DFT results

## MnIr5Al4 in P4/mmm, (001) surface, ending in half a plane of Al over Ir
r²SCAN results
work function φ: 4.21 eV

## NdRe2 in P63/mmc, (10-10) surface, ending in Nd2Re over 2 Re
r²SCAN results
work function φ: 2.78 eV

## (110)-oriented NaCl-type ZrAs surface, top layer a half layer of ZrAs, then ZrAs
r²SCAN results
work function φ: 3.76 eV

## TmIr2 in Fd-3m, (111) surface, ending in Tm over 3 Ir
r²SCAN results
work function φ: 2.25 eV

## (001)-oriented YAg2Si2 surface in I4/mmm, top layer Si, then Y
r²SCAN results
work function φ: 4.90 eV

## LaCr2Al20 in Fd-3m, (100) surface, ending in half a plane of Al over Al
r²SCAN results
work function φ: 4.37 eV

## La3CBi in Pnma, (101) surface, ending in La over Bi
r2SCAN+rVV10 results
work function φ: 2.94 eV

## Sc2AuGa2 in P4/mbm, (110) surface, ending in half a plane of Sc over Ga
r²SCAN results
work function φ: 3.68 eV

## (10-10)-oriented β-V2N surface, top layer a half layer of V2N, then V2N
r²SCAN results
work function φ: 3.37 eV

## (101)-oriented Ca2Pd2Ag surface in Immm, top layer Ag, then Ca
r²SCAN results
work function φ: 3.45 eV

## (001)-oriented Hf2GaSb3 surface in P-4m2, top layer Sb, then Hf
r²SCAN results
work function φ: 4.80 eV

## LaRhSn2 in Cmcm, (001) surface, ending in LaRhSn2 over LaRhSn2
r²SCAN results
work function φ: 4.00 eV

## (110)-oriented L12 PtCu3 surface, top layer PtCu, then 2 Cu
r²SCAN results
work function φ: 4.69 eV

## (10-11)-oriented YMgCu2 surface in P6_3/mmc, top layer Y, then Cu
r²SCAN results
work function φ: 2.93 eV

## L10 MnPd in P4/mmm, (100) surface, ending in Pd over Mn
r²SCAN results
work function φ: 4.31 eV

## (201)-oriented Sc2Pt2In surface in P4/mbm, top layer Pt, then Sc
r²SCAN results
work function φ: 3.89 eV

## (011)-oriented Nb4Mo3Ru surface in Pmmm, top layer NbRu, then NbMo
r²SCAN results
work function φ: 3.81 eV

## (10-10)-oriented WC-type ZrSe surface, top layer Se, then Zr
r²SCAN results
work function φ: 4.53 eV

## (013)-oriented Fe7Co surface in Immm, top layer Fe, then Fe, Fe and Co
r²SCAN results
work function φ: 3.81 eV

## (111)-oriented Heusler Cu2MnSn surface, top layer a half layer of Sn, then Cu
r²SCAN results
work function φ: 4.80 eV

## (111)-oriented WMo3 surface in Fm-3m, top layer a half layer of Mo, then Mo and W
r²SCAN results
work function φ: 3.98 eV

## (10-10)-oriented ScZrAu2Ga2 surface in P-6m2, top layer 2 Ga, then ScZr
r²SCAN results
work function φ: 4.86 eV

## (100)-oriented La6SbP2Te3 surface in C2/m, top layer Te, then LaP
r2SCAN+rVV10 results
work function φ: 2.97 eV

## (110)-oriented SrMg4Ag2 surface in P4_2/mnm, top layer a half layer of Mg, then Sr2Ag2
r²SCAN results
work function φ: 3.19 eV